DFT results

| crystal | space group | method | shear modulus [GPa] | Young's modulus [GPa] |
|---|---|---|---|---|
| Nb4Tc4H | P4/mmm, no. 123 | r²SCAN | 113 | 294 |
| MgCo2S4 | Fd-3m, no. 227 | r²SCAN | 47 | 122 |
| Pt3P3S3Cl | Cc, no. 9 | r²SCAN | 26 | 65 |
| Li4MgZr15N20 | I4/m, no. 87 | r²SCAN | 161 | 391 |
| RbMnP | P4/nmm | r2SCAN+rVV10 | 21 | 51 |
| WReB4 | Pmm2, no. 25 | r²SCAN | 247 | 593 |
| CrTi2V2O8 | P1, no. 1 | r2SCAN+U | 88 | 228 |
| wilkmanite (Ni3Se4) | C2/m | r2SCAN+rVV10 | 39 | 101 |
| NbV3O4(PO4)4 | I4, no. 79 | r2SCAN+U | 44 | 101 |
| RhIrSe3 | R32, no. 155 | r2SCAN+rVV10 | 70 | 181 |
| SrAl2GeO6 | R-3, no. 148 | r²SCAN | 69 | 175 |
| Os2HfSi | Fm-3m | r²SCAN | 118 | 310 |